rutile TiO2 (space group P42/mnm) by PBE+SOC → computed band gap 1.9 eV; vs observed: band gap 3.0 eV (rutile)